We ran rev-vdW-DF2 on P_S (site 2 of 4) in Y5S7 [C2/m, #12] (site fraction 1/21) and found that its electronic density of states near the Fermi level (within about 0.4 eV) is 0.133 states/eV per atom.

We ran HSE on ordered Mg0.25Zn0.75Se [P-43m, #215] and found that its calculated largest eigenvalue gap in the neighborhood of the Fermi level is 2.649 eV and its calculated occupied-unoccupied gap is 2.649 eV.

We ran MS1 on Pt_Cd in Sr2PbO4-type cadmium orthostannate (site fraction 1/8) (remark: doubtful: it includes the strain energy of another functional's geometry) and found that its substitution energy E_sub is 2.4 eV.

When the (100) facet of Ca2RhF8 [C2/m, #12] (d_slab = 9.0 Å) is calculated with r²SCAN, the electron affinity χ is 5.6 eV.

We ran GGA-PBEsol on the (10-10) facet of Mn5Co [P-62m, #189] (d_slab = 7.4 Å) (remark: doubtful) and found that its specific surface energy is 3.3 J/m2.

When Au3Ge2 [P-1] is calculated with GGA-PBEsol, the volume is 18 Å3/atom.

We ran r²SCAN on a neutral Ar interstitial in Zr2Ti2GeSi [P4mm] (24-atom cell, from the pure elements) and found that its formation energy is 7.3 eV.

When the (100) surface of CsKPdH4 [I-4m2] (15.2 Å film) is calculated with HSE, the film thickness t from the outermost nuclear positions is 13.94 angstrom and the shortest nearest-neighbor distance is 1.628 angstrom.

We ran AM05 on V_Ca (q = 0) (10-fold site) in anti-Ruddlesden–Popper Ca4Bi2O (35-atom supercell) (remark: doubtful) and found that its total spin moment ms of the cell is 0.362 μB and its maximum spin magnetic moment on a single atom is 0.040 μB.

When the (0001) facet of MnFe2Ni2 [R-3m, #166] (d_slab = 12.0 Å) is calculated with BEEF-vdW, the net magnetic moment μ is 2.1 μ_B/atom.

We ran optB86b-vdW on Ta_Se (site 2 of 2) in epsilon-indium monoselenide (site fraction 1/16) (remark: doubtful: the moment doesn't fit the electron count, so bands are partly filled on this k-mesh) and found that its total spin moment ms of the cell is 0.557 μB and its maximum spin magnetic moment on a single atom is 0.207 μB.

When a neutral Ga-on-P antisite in GaAl3PAs3 [Amm2] (64-atom cell) is calculated with LDA, the calculated largest eigenvalue gap in the neighborhood of the Fermi level is 0.651 eV and the calculated occupied-unoccupied gap is 0.000 eV.

When a neutral Ba vacancy in Ba2IrO6 [Fm-3m] (72-atom cell) is calculated with HSE03, the electronic density of states near the Fermi level (within about 0.4 eV) is 0.526 states/eV per atom.

When U3Pd3Sb4 [I-43d] is calculated with GGA-PBEsol, the maximum spin magnetic moment on a single atom is 1.919 μB.

When Au2Cu2SnBi [I4mm] is calculated with r²SCAN, the volume is 19 Å3/atom.

When PdPb2 [I4/mcm, #140] is calculated with r²SCAN, the bulk modulus B0 is 74 GPa.

We ran r2SCAN+SOC on the (010) facet of La6PS5 [C2/m, #12] (d_slab = 6.2 Å) (remark: doubtful: it includes the strain energy of another functional's geometry) and found that its specific surface energy is 1.0 J/m2.

When Cl_S (site 7 of 9) in ordered Hf0.6Zr0.4S1.8Se0.2 [P3m1, #156] (site fraction 1/27) is calculated with GGA-PBEsol (remark: doubtful), the calculated largest eigenvalue gap in the neighborhood of the Fermi level is 0.240 eV.

When the (11-20) facet of RbLiPbCl6 [P312, #149] (d_slab = 9.9 Å) is calculated with LDA, the electron affinity χ is 6.3 eV.

We ran LDA on N_O (site 2 of 2) in Cs4O5At [I4, #79] (site fraction 1/15) (remark: doubtful: it includes the strain energy of another functional's geometry) and found that its substitution energy E_sub is 4.5 eV.

We ran MACE-MPA-0 (machine-learned potential) on NdZnAsO [P4/nmm, #129] and found that its E_f is -1.9 eV atom⁻¹.

When TiP2O6F2 [P-3m1, #164] is calculated with mTASK, the calculated band gap is 3.6 eV.

We ran r²SCAN on Ti_Zn in zinc telluride [P6422, #181] (site fraction 1/12) and found that its cell length a is 4.301 angstrom, its c lattice constant is 9.797 angstrom, its average of the 4 shortest interatomic distances from the doping site is 2.794 angstrom and its ΔV_atom/V_atom is 1.250 %.

We ran r²SCAN on a neutral Se interstitial in Pd3Se2 [R32] (45-atom cell) and found that its electronic density of states near the Fermi level (within about 0.4 eV) is 0.432 states/eV per atom.